Calculated properties

| crystal | system | method | remark | result |
|---|---|---|---|---|
| gaseous c-C4F8⁺ | doublet, cation of: octafluorocyclobutane | ωB97X-D3(BJ) | - | shortest C–F bond 1.274 Å; maximum bond length d_max(C–F) 1.324 Å; shortest C–C bond length 1.563 Å; maximum C-C bond length 2.117 Å |
| gas-phase reaction SiCl3(OiPr) → SiCl3(OH) + propene | - | CCSD(T)//PBE0-D3(BJ) | not checked against measurements | ΔH‡ (298 K), one step 229.9 kJ mol⁻¹ |
| gaseous In(AsH3) | name: (arsine)indium | ωB97M-V//ωB97X-D3(BJ) | - | lowest-energy spin multiplicity 2 |
| aqueous conversion of [Hf(HO2)(O2)(OH)3(H2O)]²⁻ (distorted pentagonal bipyramidal, singlet, ligand bound by 3 O, protonated at O) to [Hf(HO2)2(OH)4]²⁻ (octahedral, singlet, ligand bound by 2 O, protonated at O ×2) | balanced by liquid water; ligand, in any protonation state: peroxide | r2SCAN-D4/SMD//B3LYP-D4 with no outer waters | not checked against measurements | standard free energy change ΔG° at 25 °C 5.7 kJ mol⁻¹ |